First-principles data

Crystal & Case & Method & Remark & ¹⁷O C_Q [MHz] & Asymmetry η$_{Q}$ of the quadrupole coupling tensor \\
\hline
a-InGaZnO$_{4}$ obtained at a quenching rate of 3 K ps⁻¹ & O atom (neighbours Ga at 1.86 Å (which has 4 O), Zn at 1.98 Å (5 O), Ga at 2.09 Å (6 O), In at 2.39 Å (3 O); 3.49 Å from the defect) at an O vacancy (charge 0; the missing O was bonded to 1 In, 1 Ga and 2 Zn; nearest metals In at 1.5 Å, Ga at 1.8 Å, Zn at 2.2 Å, Zn at 2.7 Å and Ga at 3.5 Å) & LAK on r2SCAN geometries & such values missed their lab check; a learned potential made the glass; includes a lasting rearrangement of the glass & 2.89 & 0.76 \\